Calculated properties

KLi2Sb [Pmmn] by LDA → hole mass (harmonic mean over directions) 0.336 m_e, shear modulus (Hill average) 13.90 GPa, Young's modulus (Hill average) 33.64 GPa, highest zone-centre vibration of the computed cell 416.6 cm⁻¹, Poisson's ratio (Hill average) 0.210, longitudinal speed of sound in a polycrystal 3.625 km/s
Ti₈AlS₉ [R3m], pair in the close arrangement by GGA-PBEsol → density of states within about 0.4 eV of the Fermi level 0.381 states/eV per atom, interaction energy of the pair (negative for attraction) 0.017 eV
Ga5As4Sb [I-4] by r2SCAN+D3(BJ)-ATM → mean electron mass 0.04 m_e
NbPt3Al2 [P4/mmm], (101) surface, 10.9 Å film by HSE → calculated band gap 0.00 eV
MgH₂OCl₂ [Pnma] by HSE → volume 15.6 Å³/atom
Bi₂Sb₂S₃Te₃, V_S[0] (next to 1 Bi and 2 Sb) in a sheet, cell size N_atoms = 20 by HSE (remark: doubtful) → calculated widest gap near the Fermi level 0.580 eV
CaCuF5 [C2/c], Sc substituting for Ca, 1 in 4 by Hartree-Fock (remark: not the ground state) → net spin moment of the cell 7 μB, largest spin moment on one atom 1.778 μB
(100)-oriented CsAuSe₃ surface [C2/c], 9.1 Å thin film by HSE → calculated band gap 2.19 eV